Calculated properties

According to HSE06 on r2SCAN geometries, a hydroxyl's O at interstitial H (charge -1; with two electrons trapped on metals) in a-GaZnO (Ga:Zn = 1:1) (remark: such values missed their lab check; a learned potential made the glass; some sites may ionize in a larger cell; most sites include a lasting rearrangement of the glass) has a mean absolute nuclear quadrupole coupling constant C_Q of oxygen-17 across 33 sites of 5.62 MHz, a minimum absolute nuclear quadrupole coupling constant C_Q of oxygen-17 among 33 sites of 2.80 MHz, a 33-site maximum of the magnitude of C_Q = eQV_zz/h for O-17 of 7.28 MHz, a SD (1σ) of abs(C_Q) for ¹⁷O over 33 sites of 1.28 MHz, a mean magnitude of the ¹⁷O quadrupolar coupling constant C_Q over the 12 sites coordinated by 1 Ga and 1 Zn of 6.27 MHz and a mean magnitude of the ¹⁷O quadrupolar coupling constant C_Q over the 8 sites coordinated by 1 Ga and 2 Zn of 5.20 MHz.

At the r2SCAN ΔSCF level, an O atom (neighbours Ga at 1.87 Å (which has 4 O), Ga at 1.88 Å (5 O), Ga at 1.91 Å (5 O)) in amorphous In-Ga oxide (In:Ga = 1:5) (defect-free, quenched sample 7) (remark: not checked against measurements; a learned potential made the glass) shows a core-electron binding energy shift ΔCEBE of O 1s from the O mean in the defect-free film of 0.62 eV.

According to PBEsol on HSE06 geometries, a Mn_La center in A-type lanthana (charge +2, spin 1, about C3v symmetry, nucleus: O with 1 Mn at 1.73 Å and 3 La at 2.46 Å, 1.73 Å from the atom with the most spin) has a ¹⁷O A_iso of -1.72 MHz, a ¹⁷O anisotropic hfi parameter (A∥ − a)/2 of 6.57 MHz, a CQ(¹⁷O) of -5.49 MHz and a spin density integrated over the atom's Voronoi cell of 0.092 electrons.

At the rev-vdW-DF2 level, the band of the antisymmetric Al-O stretch of O bonded to three Al (the lower in wavenumber of 2 such; one mode per cell) at the reacting site after the step MoO2Cl2 → MoOCl2* + O* on bare Al(111) (1.1 nm² cell) (remark: such values missed their lab check in r2SCAN+rVV10; the product may have lower forms) shows a wave number (harmonic) of 520 cm⁻¹.

At the RPBE//rev-vdW-DF2 level, the dissociation of adsorbed NH3 into adsorbed NH2 and H on Rh(111) at an EtCp precoverage of 1.9 nm⁻² (slab area 1.57 × 10⁻¹⁴ cm² per cell) (remark: not checked against measurements) shows a reaction energy for separately adsorbed reactants and products of 0.10 eV.

At the r2SCAN meta-GGA level, an O atom (bonded to 2 Ga and 1 Zn; 2.95 Å from the defect) at an O vacancy (charge 0; the missing O was bonded to 2 Ga and 1 Zn; nearest metals Ga at 1.5 Å, Ga at 1.6 Å, Zn at 3.3 Å, Ga at 3.3 Å and Ga at 3.5 Å) in a-GaZnO (Ga:Zn = 2:1) (remark: such values missed their lab check; a learned potential made the glass) shows a C_Q(¹⁷O) of 3.86 MHz and an EFG asymmetry parameter η of 0.44.

According to r2SCAN + one-dimensional multiphonon theory with HSE06 coupling, B_Ga–v_As in ZB gallium(III) arsenide (spin state with total moment 0 μB for defect charge +1 and 1 μB for defect charge 0, metastable form of the defect at charge 0) (remark: other routes probably dominate; such values missed their lab check badly, and real capture can be far faster) has an electron-capture cross section of the +1 charge state at 300 K, direct multiphonon process of 6.3e-14 cm².

According to harmonic transition-state theory on optB88-vdW//rev-vdW-DF2, C2H6* → C2H5* + H* on Al/Cu-terminated η2-CuAl(001) (axes b < c < a) (remark: the same calculation in rev-vdW-DF2 missed its lab check on barriers) has a lg(k_fwd/s⁻¹) at 200 °C of -1.5, a lg(k_fwd/s⁻¹) at 300 °C of 0.7, a lg(k_fwd/s⁻¹) at 400 °C of 2.3, a base-10 logarithm of the per-site reverse rate constant in s⁻¹ at 300 °C and unit coverages of -0.2 and a log10 of the probability of reaction per surface impingement from the gas at 300 °C of -10.8.

At the LC-ωPBE-D3(BJ)/SMD//B3LYP-D4 level, H2O2 cleavage of the Sc-N bond in ScCl2(H2O)-NHSc(OH)2(H2O), a cluster model of ScN, in aqueous solution, with the O-O bond of H2O2 left intact (3 additional explicit H₂O, etchant at 1 mol L⁻¹, path starting with binding of the new group at the metal center) (remark: this method missed its lab check; the change with temperature is unreliable; rough, as its top isn't a saddle; the metal has fewer neighbors than in many solids, so may react far more easily than its film; the metal may hold too few waters; ωB97M-V's barriers on metals are below measured ones; forms with a further bridge, which can be much lower, were left out) shows a per-bond log10 TST rate (rate in s⁻¹) for 1 M etchant at T = 80 °C of 3.8.

According to r2SCAN on HSE06 geometries, C on O's site next to Ti on Hf's site in monoclinic HfO2 (P21/c) (charge -1, spin 1/2, on the O site with 4 Hf at a mean 2.20 Å, about C1 symmetry, nucleus: Ti with 6 O at 1.93 to 2.36 Å and 1 C at 1.98 Å, part of the defect, 1.98 Å from the atom with the most spin) (remark: not checked against measurements; this charge is never the stable one) has a nuclear quadrupole coupling constant CQ of ⁴⁷Ti of -53.6 MHz.

At the LAK on r2SCAN geometries level, a Ga atom (neighbours O at 1.82, 1.83, 1.84 and 1.97 Å; nearest metal Ga at 3.07 Å; 2.31 Å from the defect) at interstitial H (charge +1; as a hydroxyl; nearest metals Ga at 2.3 Å, In at 2.6 Å, In at 2.6 Å, Ga at 2.7 Å and Ga at 2.7 Å) in a-InGaO (In:Ga = 1:2) (remark: such values missed their lab check; a learned potential made the glass) shows a ⁷¹Ga quadrupole coupling constant (C_Q) of 25.6 MHz and an EFG asymmetry parameter η of 0.43.

According to B3LYP-D4/C-PCM, the fifth transition state in the aqueous cleavage of the B-N bond of B(NH2)(OH)-NHB(NH2)2 (a cluster model of boron nitride) by water (3 further explicit waters, in pure water, associative path; at this point: B-N breaks) has a distance between the central B and the leaving N of 2.105 Å and a magnitude of the imaginary vibrational frequency of 283 cm⁻¹.

According to r2SCAN+rVV10, the reaction Se-Se + HCl → Se-Cl + H-Se of one molecule with one Se-Se bond in glassy GeSe2 (at one 2.4 Å bond picked for a low transition state, with the attacked Se bonded to 1 Ge and 1 Se, and the leaving Se to 1 Ge and 1 Se at an angle of 94° to the bond, with the molecule beside it, before it reacts) (remark: a learned potential made the glass) has a Bader effective charge of the Se being attacked of -0.18 e, a Bader charge on the leaving Se atom of -0.26 e, an AIM charge on the chlorine atom from the reactant molecule of -0.42 e and a Bader charge q(H) of the transferred atom of 0.32 e.

According to HSE06 on r2SCAN geometries, a Ga atom (bonded to 6 O at 1.91 to 2.08 Å) in amorphous In-Ga oxide (In:Ga = 2:1) (defect-free, quenched sample 5) (remark: such values missed their lab check; a learned potential made the glass) has a ⁷¹Ga quadrupole coupling constant (C_Q) of 12.7 MHz.

At the harmonic transition-state theory on r2SCAN+rVV10//rev-vdW-DF2 level, the reaction Ir(MeCp)(chd)* → Ir(cyclo[CH2CHCHCHCHCH])(MeCp)* + H* on Ir(211) precovered with 5.5 H per nm² (1.82 nm² cell, chd: 1,3-cyclohexadiene) (remark: the same calculation in rev-vdW-DF2 missed its lab check on clean surfaces' barriers; an adsorbate's ring lies on the surface, and has nearly left its metal; may be too fast, as any rise to the separated fragments isn't counted) shows a lg(k_fwd/s⁻¹) at 200 °C of 8.5, a lg(k_fwd/s⁻¹) at 300 °C of 9.3 and a lg(k_fwd/s⁻¹) at 400 °C of 9.8.

According to PBEsol on rescaled r2SCAN geometries, interstitial H paired with Si substituting for Ru in ruthenium metal (Ru) (P63/mmc) (separated by 3.55 Å, 2 host atoms adjacent to both, 6 Ru around H, 96-site supercell) (remark: not checked against measurements) has a binding energy (positive for attraction) of 0.013 eV.

According to HSE06 on r2SCAN geometries, a Zn atom (bonded to 4 O at 1.89 to 1.99 Å) in a-GaZnO (Ga:Zn = 1:5) (melt-quench model no. 4, without defects) (remark: such values missed their lab check; a learned potential made the glass; the sign means little, as η is near 1) has a C_Q (e²qQ/h) of ⁶⁷Zn of -17.8 MHz.

At the HSE06 hybrid DFT level, Al_Si–Si_N in beta-silicon nitride (N site in a shell of 3 Si, mean radius 1.73 Å, charge states 0 and -1 with net moments of 0 μB and 1 μB respectively, the -1 state being metastable) (remark: one charge is never the lowest (negative U); the pair isn't bound at some charges; such energies were too low in their lab check) shows a vertical emission energy for radiative electron capture at charge state 0 of 0.17 eV, a vertical electron photoionization energy of the defect in charge state -1 of 2.73 eV, a vertical PL energy, valence band hole captured by the defect at q = -1 of 3.04 eV and a vertical photoionization energy for hole emission from charge state 0 of 5.60 eV.

At the HSE06 ΔSCF on r2SCAN+rVV10 geometries level, a C atom (bonded to 2 H, C and P) of intact adsorbed BuPO3H2 on amorphous SiO2 with 4.1 F per nm² (coverage 0.69 per nm²) (remark: not checked against measurements; one small patch, and a learned potential made the glass; the surface is metastable, as it has a lower form) shows a core-level C 1s binding-energy shift (relative to C bonded to 2 H, C and P in gaseous BuPO3H2) of 0.94 eV.

At the HSE06-D3(BJ)//r2SCAN+rVV10 level, the reaction N-H* + AlH3(NMe3) → N-AlH2(NMe3)* + H2 (first ligand exchange) on AlN(10-10) passivated with one NH2 group per top-layer Al and one H atom per top-layer N (simulation box cross-sectional area: 0.93 nm2) (remark: not checked against measurements; other bonds change too) shows a reaction energy from separated reactants to separated products of -1.89 eV, a pre-desorption reaction energy E_rxn (vs. separated reactants) of -1.96 eV and a desorption energy of the gas-phase product of 0.08 eV.

At the r2SCAN-D4/SMD//B3LYP-D4 level, the aqueous cleavage of the Si-O bond of Si(CH=CH2)(CH3)2-OSiH3 (a cluster model of a silylated oxide or low-k film) by HF2⁻ (3 further explicit waters, etchant at 1 mol/L, associative path) (remark: this method missed its lab check) shows a G(reactant complex) − G(separated reactants) at 25 °C of 26.0 kJ mol⁻¹, a Gibbs free energy of the first transition state (Si-F bond formation and 2 H transfers) relative to the separated reactants at 25 °C of 74.4 kJ mol⁻¹, a ΔGIM relative to the sum of the isolated reactants (adduct intermediate, T = 25 °C) of 68.0 kJ mol⁻¹, a Gibbs energy of the Si–O cleavage/H-transfer transition state TS2 at 25 °C relative to the reactants at infinite separation of 69.2 kJ mol⁻¹ and a relative Gibbs energy of the post-reaction complex (25 °C, separated reactants as zero) of 22.7 kJ mol⁻¹.

According to HISS, P_Si–v_Si in zincblende SiGe (chemically ordered alloy, total spin moment of 2 μ_B in the -1 charge state and 1 μ_B in the -2 charge state) (remark: the same atoms are lower as another defect; the spin is unsure; such values missed their lab check) has a free-to-bound emission linewidth at 0 K (hole capture in charge state -2) of 0.13 eV.

At the r2SCAN+rVV10 level, the etch step *ZnBr + HBr(g) → *ZnBr-Br + H (on 1 S), where Br is shared with Zn (HBr splitting its H-Br bond; once the site has reacted with 1 HBr) on bare zinc-blende ZnS(110) (1.22 nm² cell) shows a zero-point vibrational energy correction to the adsorption energy before reaction of 0.01 eV and a ΔZPE of reaction (separated reactants → product) of 0.09 eV.

At the PW6B95-D3(BJ)//ωB97X-D3(BJ) level, the vapor-phase conversion of NiCl2 and GeH3 into NiCl and GeH3Cl by an abstraction mechanism (remark: the same calculation in ωB97M-V missed its lab check on activation energies) shows a relative enthalpy of the transition state at 298 K, doublet path, step 1/2, versus separated reactants of -155.5 kJ mol⁻¹.

At the ωB97M-V//ωB97X-D3(BJ) level, the abstraction reaction RhH(CO)4 + F → Rh(CO)4 + HF in the gas phase (remark: this method missed its lab check on transition metals' reaction enthalpies) shows an enthalpy of reaction at 298 K of -272.5 kJ mol⁻¹, a free enthalpy of reaction ΔrG at 100 °C and 1 bar of -280.2 kJ mol⁻¹, a free enthalpy of reaction ΔrG at 200 °C and 1 bar of -282.1 kJ mol⁻¹, a free enthalpy of reaction ΔrG at 300 °C and 1 bar of -283.9 kJ mol⁻¹ and a free enthalpy of reaction ΔrG at 400 °C and 1 bar of -285.6 kJ mol⁻¹.

At the r2SCAN meta-GGA level, F_O–P_Si in zircon (ZrSiO4) (charge 0, Cs symmetry, atom: the defect's F, with 2 Zr and 2 O as neighbours) shows a largest principal self-force constant with all other atoms frozen of 14.9 eV/Å², a middle eigenvalue of the on-site force-constant matrix with all other atoms held fixed of 8.55 eV/Å² and an on-site IFC (softest axis, other atoms fixed) of 2.49 eV/Å².

At the r2SCAN+rVV10 level, the band of the Ge-H stretch of GeH bonded to Ge and two Si (one mode per cell) at the reacting site after the step AsH3(g) → AsH2* + H* (at two bonded surface atoms (bare Ge and bare Ge)) on otherwise H-covered Si(110) (1.3 nm² cell) (remark: not checked against measurements; the product may have lower forms) shows an infrared intensity per cell for polarization perpendicular to the surface of 11 km/mol.

At the r2SCAN with HSE06 band edges level, a H_i center in MgZnO2 (Pmc21) (chemically ordered alloy) (remark: a lower state may be missing; a further charge may be stable) shows a highest thermodynamically stable charge state of 1 e and a lowest stable defect charge state of -1 e.

At the r2SCAN on HSE06 geometries level, Al_Zr–H_i in HZO (HfZrO4) (Pc) (polar orthorhombic phase, Hf and Zr in alternate (001) planes, charge -1, spin 1/2, about C1 symmetry, nucleus: Zr with 7 O at 2.06 to 2.28 Å, 3.47 Å from the atom with the most spin) (remark: hardly checked against measurements for such a metal; this charge is never the stable one; much of the isotropic part may be the PAW potential's error; the isotropic part is numerically unsure by about 3 MHz; the orbital term is left out, and may be large; the isotropic part lacks core polarization; in a test radical the isotropic part was over 25% off the all-electron value) shows an isotropic ⁹¹Zr HFCC of 13.0 MHz.

According to r2SCAN meta-GGA, an In atom (bonded to 6 O at 2.12 to 2.30 Å) in a-InZnO (In:Zn = 2:1) (melt-quench model no. 3, without defects) (remark: such values missed their lab check, which had only other elements; a learned potential made the glass; the sign means little, as η is near 1) has a ¹¹⁵In quadrupolar coupling constant C_Q of 157 MHz and an EFG asymmetry parameter η of 0.93.

At the GGA-PBEsol level, polar orthorhombic Hf0.5Zr0.5O2 (space group Pca2_1) with 6.25% of the cations replaced by La and 3.12% of the anions replaced by Cl (zero stress, one Hf15Zr15La2O62Cl2 special quasirandom structure (SQS)) shows a direction-averaged clamped-strain static permittivity of 25.1, a long-axis (a) static dielectric constant, strain-clamped of 22.6, a clamped static relative permittivity along b of 26.5 and a static relative permittivity εr along the polar c-axis at constant strain of 26.2.

According to binary-encounter-Bethe (BEB) theory on G0W0 levels//ωB97X-D3(BJ), gaseous Sn(OEt)4 (name: tetraethoxotin) (remark: not checked against measurements) has a Maxwell-averaged electron ionisation rate coefficient ⟨σv⟩ at Te = 2 eV of 5.7e-16 m³/s, a Maxwell-averaged electron ionisation rate coefficient ⟨σv⟩ at Te = 3 eV of 5.3e-15 m³/s, a Maxwell-averaged electron ionisation rate coefficient ⟨σv⟩ at Te = 5 eV of 3.9e-14 m³/s and a Maxwell-averaged electron ionisation rate coefficient ⟨σv⟩ at Te = 10 eV of 2.2e-13 m³/s.